DFT results

- IrCu2O5 (C2/c), (100) surface plane: r²SCAN H2O adsorption energy using the regularized-restored SCAN (r²SCAN) functional -0.88 eV, NH3 adsorption energy using the regularized-restored SCAN (r²SCAN) functional -1.30 eV, r2SCAN adsorption energy difference (H2O minus NH3) 0.42 eV
- double perovskite NbAlSr2O6: G₀W₀@r²SCAN, before the exciton calculated QP gap Eg (G₀W₀, no e–h interaction) 5.12 eV
- Mo3VB4 (Amm2): r²SCAN shear modulus G 212 GPa, Young modulus 520 GPa
- β-BiCsS2: HSE calculated Eg (direct) 2.53 eV, calculated E_gap with SO coupling 2.10 eV [experimental value: band gap = 1.43 eV (β, CsSbS2 type)]
- Ni3Sn (P63/mmc), (11-20) surface, no spin: r²SCAN γ_surf 1.75 J m-2
- Ga2NiSe4 (I-4), spin polarisation off: r²SCAN atomic volume 22.8 Å³ per atom
- NbScP (Pnma), (102) surface plane: DFT-LDA γ_surf 2.20 J m-2
- InZn2AgTe4 (I-4), (102) surface plane: r²SCAN γ_surf 0.30 J m-2
- Zr3Ge (P4_2/n): DFT-LDA crystal density 7.24 g cm⁻³, decomposition energy ΔEd (compound minus competing phases) 8 meV atom⁻¹, density of states at the Fermi level 0.99 per eV per atom
- SnAu15Ag20 (Pmm2): r²SCAN atomic volume 17.5 Å³ per atom
- ordered CdTe0.25Se0.5S0.25 (I-42m): r²SCAN+rVV10 crystal density 5.51 g cm⁻³, decomposition energy ΔEd (compound minus competing phases) 11 meV atom⁻¹, atomization energy per atom 2.72 eV per atom
- Zn2BaO3 (Immm): HSE electron Fermi-surface complexity factor calculated with the HSE06 hybrid functional 1, me* (HSE06, lightest direction) 0.31 m₀, HSE06 conduction-band effective mass in the heavy-mass direction 0.38 m₀, minimum vertical separation between the two lowest conduction bands near the CBM (HSE06) 2.08 eV, assured HSE06 conduction-band complexity factor 1, assured m*_DOS,e (HSE06) 0.33 m₀